YVN₂ in P6₃/mmc, No. 194
functional: GGA-PBEsol
remark: without LO-TO splitting
ω_max(Γ): 696 1/cm

Os3Al in Fm-3m
functional: MACE-MPA-0 (machine-learned potential)
remark: without LO-TO splitting
ω_max(Γ): 228 1/cm

V₆Mo in R3̄, No. 148, +3% biaxial strain in the (0001) plane, other dimensions held
functional: r²SCAN
remark: without LO-TO splitting
ω_max(Γ): 225 1/cm

ScCuIn in P6₃/mmc, No. 194
functional: MACE-MPA-0 (machine-learned potential)
remark: without LO-TO splitting
ω_max(Γ): 188 1/cm

L10 TaIr
functional: GGA-PBEsol
remark: without LO-TO splitting
ω_max(Γ): 179 1/cm

MnGaGe in P4/nmm, No. 129, +1.5% shear strain between [110] and [001]
functional: r²SCAN
remark: without LO-TO splitting
ω_max(Γ): 256 1/cm

TiGe in P6₃/mmc, No. 194
functional: GGA-PBEsol
remark: without LO-TO splitting
ω_max(Γ): 320 1/cm

YNbO4 in P2/c, at 2.5 GPa
functional: GGA-PBEsol
remark: without LO-TO splitting
ω_max(Γ): 800 1/cm
experiment: YNbO4 (M fergusonite (monoclinic), C2/c) at ambient pressure: highest zone-centre phonon 832 cm⁻¹ (Raman-active modes only, Raman spectroscopy)